{"formula": "orthorhombic CaZn5", "sg": "Cmcm, No. 63", "xc": "DFT (r2SCAN)", "calculated E_g [eV]": 0.00}
{"formula": "monoclinic Ba3SrU2O9", "sg": "C2, No. 5", "xc": "hybrid DFT (HSE06)", "calculated E_g [eV]": 3.88}
{"formula": "orthorhombic Co7O2(AsO6)(AsO4)", "sg": "Imma, No. 74", "xc": "r²SCAN+U", "calculated E_g [eV]": 2.03}
{"formula": "monoclinic C4H12CuN10O2", "sg": "P21/c, No. 14", "xc": "hybrid DFT (HSE06)", "calculated E_g [eV]": 4.10}
{"formula": "orthorhombic Ba3U2O4N3", "sg": "Immm, No. 71", "xc": "hybrid DFT (HSE06)", "calculated E_g [eV]": 2.28}
{"formula": "orthorhombic Fr2OsBrClF4", "sg": "Fmm2, No. 42", "xc": "hybrid DFT (HSE06)", "calculated E_g [eV]": 2.03}
{"formula": "cubic Pb2NiWO6", "sg": "Fm-3m, No. 225", "xc": "hybrid DFT (HSE06)", "calculated E_g [eV]": 3.77}
{"formula": "orthorhombic LaOs2B2", "sg": "Fddd, No. 70", "xc": "DFT (r2SCAN)", "calculated E_g [eV]": 0.00}
{"formula": "triclinic MnSb2H4F16", "sg": "P-1, No. 2", "xc": "r²SCAN+U+rVV10", "calculated E_g [eV]": 3.53}
{"formula": "cubic ScRh6Ir", "sg": "Fm-3m, No. 225", "xc": "hybrid DFT (HSE06)", "calculated E_g [eV]": 0.00}
{"formula": "Na2AgTiF8", "sg": "Cmmm", "xc": "DFT (r2SCAN)", "calculated E_g [eV]": 1.28}
{"formula": "LaNiRhGe2", "sg": "P4/nmm", "xc": "hybrid DFT (HSE06)", "calculated E_g [eV]": 0.00}
{"formula": "triclinic C18H22NiO14", "sg": "P-1, No. 2", "xc": "hybrid DFT (HSE06)", "calculated E_g [eV]": 3.91}
{"formula": "C24H20N2O10Pb2", "sg": "P-1", "xc": "hybrid DFT (HSE06)", "calculated E_g [eV]": 4.58}
{"formula": "tetragonal Cs3Sr2F7", "sg": "I4/mmm, No. 139", "xc": "DFT (r2SCAN)", "calculated E_g [eV]": 6.68}
{"formula": "tetragonal PtSnO4", "sg": "I41md, No. 109", "xc": "hybrid DFT (HSE06)", "calculated E_g [eV]": 2.62}
{"formula": "C8H8BrNO", "sg": "P-1", "xc": "hybrid DFT (HSE06)", "calculated E_g [eV]": 4.13}
{"formula": "Pu2VCl8", "sg": "C2/m", "xc": "hybrid DFT (HSE06)", "calculated E_g [eV]": 2.16}
{"formula": "rhombohedral K4PuO6", "sg": "R-3c, No. 167", "xc": "hybrid DFT (HSE06)", "calculated E_g [eV]": 2.33}
{"formula": "tetragonal Y2AgSi2", "sg": "P4/mbm, No. 127", "xc": "DFT (r2SCAN)", "calculated E_g [eV]": 0.00}
{"formula": "monoclinic RbFeCrF6", "sg": "C2, No. 5", "xc": "hybrid DFT (HSE06)", "calculated E_g [eV]": 3.51}
{"formula": "tetragonal Ce4Y2O11", "sg": "P-4m2, No. 115", "xc": "hybrid DFT (HSE06)", "calculated E_g [eV]": 3.50}
{"formula": "monoclinic SnN2Te2", "sg": "C2/m, No. 12", "xc": "hybrid DFT (HSE06)", "calculated E_g [eV]": 0.14}
{"formula": "CsNaZnS2", "sg": "C2/c", "xc": "hybrid DFT (HSE06)", "calculated E_g [eV]": 3.66}